## layered hexagonal phase of ZnO with a beryllium cation fraction of 8.33%, constrained to stay flat, in-plane cell vectors of the wurtzite phase's (0001) plane scaled by +1% biaxial strain, one special quasi-random Zn44Be4O48 cell
HSE06 on r2SCAN+rVV10 geometries results
remark: not checked against measurements
relative energy (wurtzite film = 0): 224.9 meV per formula unit

## extra Rh atom in densified amorphous SiO2, charge q = +3, EF − E_VBM = Eg/2, mean of the per-cell minimum-energy sites
r2SCAN+rVV10 on r2SCAN geometries results
remark: not checked against measurements; the glass is a bond-switching model
formation energy in the Rh-rich limit (bulk Rh reference): 9.20 eV
E_sol vs. isolated Rh atom: 3.41 eV

## cubic boron phosphide, substitutional germanium impurity at the phosphorus site (Ge_P), net charge -1 e
r2SCAN + T-matrix results
remark: not checked against measurements
lowest resonant phonon-scattering frequency, sharp or broad, from the scattering phase shifts: 6.0 THz

## hydroxylated h-La2O3(0001) with 10.0 OH nm⁻², N atom (in C6H17N2OZr; bonded to 2 C and Zr; one of 2 alike) of the adsorbed product of the step O-Zr(NEtMe)3* + H2O → O-Zr(NEtMe)2(OH)* + HNEtMe (earlier: Zr(NEtMe)4 binds at O-H and loses NEtMe as HNEtMe), adsorbed at a surface density of 0.83 × 10¹⁴ per cm²
r2SCAN+rVV10 results
remark: one of several forms of this termination; the surface is metastable, as it has a lower form; the product may have lower forms
N-C bond distance: 1.45 Å
N-Zr bond distance: 2.11 Å
z coordinate relative to the highest non-hydrogen atom of the slab without adsorbate: 2.9 Å

## second intermediate in the aqueous cleavage of the Si-O bond of Si(OH)F2-OH by HF with H3PO4, 3 further explicit waters, etchant at 1 mol/L, its parts already together, associative path; at this point: adduct
ωB97M-V/SMD//B3LYP-D4 results
WBI of the Si–O bond to the leaving group: 0.45
intrinsic atomic orbital (IAO) charge on the Si center: 2.04 e
charge of the departing O atom in the intrinsic atomic orbital basis: -0.72 e

## GeH3-OH(aq) hydrolysis via Ge–O scission, microsolvated by 3 additional waters, in pure water, associative channel
ωB97M-V/SMD//B3LYP-D4 results
remark: this method missed its lab check
free energy of the pre-reaction complex with respect to the isolated reactants at 25 °C: 14.3 kJ mol⁻¹
ΔGIM relative to the sum of the isolated reactants (adduct intermediate, T = 25 °C): 98.3 kJ mol⁻¹
Gibbs energy change from the separated reactants to transition state 2 (Ge–O bond scission accompanied by 2 hydrogen transfers) at 25 °C: 99.7 kJ mol⁻¹
relative Gibbs energy of the post-reaction complex (25 °C, separated reactants as zero): 12.5 kJ mol⁻¹

## beta-silicon nitride (P63/m), silver interstitial (Ag_i), charge 0, spin 1/2, about C3h symmetry, nucleus: N with 3 Si at 1.74 to 1.75 Å, 2.86 Å from the atom with the most spin, mean of 6 alike
HSE06 hybrid DFT results
¹⁴N HFC principal value Aii (lowest in magnitude): 7.05 MHz
¹⁴N principal hyperfine coupling constant (middle by magnitude): 7.17 MHz
¹⁴N HFC tensor principal value of greatest magnitude: 10.8 MHz
core contribution to A_iso(¹⁴N): -0.96 MHz

## tantalum nitride (P-62m), molybdenum interstitial (Mo_i)
r2SCAN meta-GGA results
remark: not checked against measurements; may not be converged with the cell's size
Mo defect formation energy (reference: elemental bulk Mo): 9.65 eV